1. HCO(ads) → CH(ads) + O(ads) on ε-TaN(10$\bar{1}$1) (N termination): rev-vdW-DF2 r(C···O) of the scissile bond in the transition structure 2.01 Å, imaginary frequency of the transition state (magnitude, rigid slab) 483 cm^-1, net QTAIM charge on the adsorbate in the transition state -1.71 e, ΔZPE‡ (forward) -0.08 eV
2. non-crystalline InGaZnO$_{4}$ formed by cooling at 270 kelvin per picosecond, O atom (neighbours Ga at 1.88 Å (which has 5 O), In at 2.15 Å (5 O), Ga at 2.15 Å (5 O); 2.63 Å from the defect) at an O vacancy holding one H (charge +1; as H on metal; the missing O was bonded to 1 In, 1 Ga and 2 Zn; nearest metals Ga at 1.9 Å, In at 2.2 Å, Zn at 2.3 Å, Zn at 2.5 Å and Zn at 3.6 Å): r2SCAN (remark: not checked against measurements; a learned potential made the glass; includes a lasting rearrangement of the glass; without the cell's charged background, about 0.2 eV higher per unit of positive charge; with the core hole its sign may differ) initial-state ΔBE(O 1s) vs. the O mean in the defect-free film -0.02 eV, ΔE$_{B}$(O 1s, initial state) with respect to the same site in the defect-free cell 0.46 eV
3. SiClF$_{3}$* -> SiF$_{3}$* + Cl* on PtSi(011) with Si termination, in the b < a < c setting: r2SCAN+rVV10//rev-vdW-DF2 (remark: not checked against measurements) reaction energy relative to isolated adsorbed species, without coadsorbate interactions -1.51 eV
4. AlNi (space group Pm$\bar{3}$m), one H atom captured by the Ni monovacancy, H at a site neighboring 1 Ni: r2SCAN QTAIM atomic charge q(H) -0.68 e, V$_{Bader}$(H) 6.1 Å^3